compound	system	theory	remark	result
amorphous oxide of Ga and Zn in the atomic ratio 5:1	O atom (bonded to 2 Ga and 1 Zn; 2.98 Å from the defect) at interstitial H (charge +1; as a hydroxyl; nearest metals Ga at 2.4 Å, Zn at 2.4 Å, Ga at 2.6 Å, Ga at 3.1 Å and Ga at 3.2 Å)	r²SCAN	not checked against measurements; a learned potential made the glass; without the cell's charged background, about 0.2 eV higher per unit of positive charge; with the core hole its sign may differ	initial-state O 1s binding-energy shift (relative to its element's mean in the defect-free film) 0.25 eV; initial-state O 1s binding-energy shift (relative to the same atom without the defect) 0.18 eV
otherwise clean Si₀.₅Ge₀.₅(001)-2x1	reaction H* + H* → H2(g) (recombinative desorption) at neighbouring atoms of two dimers in one row (Si-H and Si-H), 2.46 nm² simulation cell	r²SCAN+rVV10	not checked against measurements; one random arrangement of the alloy	reaction energy (to the separated products) 1.85 eV; reaction energy (to the adsorbed products, before desorption) 1.78 eV; desorption energy of the gaseous product 0.06 eV